Computed values

- Fe3PtPd4Ni4 in Pmm2: DFT (PBE) formation energy -0.09 eV per atom
- KLiSe2 in P63/mmc: DFT (PBEsol) formation energy -0.78 eV per atom
- Mg4CdZnO6 in P-3m1: r2SCAN meta-GGA (remark: doubtful: it includes the strain energy of another functional's geometry) formation energy -2.46 eV per atom
- O5Ta2 in Pmmn: DFT-LDA formation energy -3.23 eV per atom; vs experiment: O5Ta2 (β, orthorhombic): formation enthalpy = -2047.3 kJ/mol, or -3.0313 eV/atom
- RbIF2 in R-3m: r2SCAN meta-GGA (remark: doubtful: it includes the strain energy of another functional's geometry) formation energy -1.99 eV per atom
- Mo2NbS8Sn in P-6m2: DFT-LDA (remark: doubtful: it includes the strain energy of another functional's geometry) formation energy -0.80 eV per atom
- Ga3B3N5As in P3m1: PET-OMat-S (machine-learned potential) (remark: doubtful: it includes the strain energy of another functional's geometry) formation energy -0.38 eV per atom
- LaLuAl2O6 in P-3m1: AM05 (remark: doubtful: it includes the strain energy of another functional's geometry) formation energy -3.21 eV per atom